Computed values

DFT (r2SCAN) run on LiSmEu2O4 (Pnma), at 600 K finished: lattice contribution to the thermal conductivity parallel to a = 1.2 W m-1 K-1, b-axis lattice thermal conductivity = 2.2 W m-1 K-1, c-axis lattice thermal conductivity = 1.2 W m-1 K-1
r2SCAN + SOC run on MgAg6F8 (R-3, #148), n-type conduction (remark: The undoped crystal's own electrons and holes change the coefficient by 10 μV/K or more up to 10¹⁸ per cm³ at 900 K, and the second set's often at heavier doping and lower temperature too. Those values hang on the gap, and on giving electrons and holes the same relaxation time. r2SCAN usually makes a gap too narrow. HSE06 gives these bands a gap of 2.28 eV) finished: thermopower S with 1e+18 carriers/cm³ at 900 K = -486 μV K⁻¹, thermopower S with 1e+19 carriers/cm³ at 900 K = -353 μV K⁻¹, thermopower S with 1e+20 carriers/cm³ at 900 K = -170 μV K⁻¹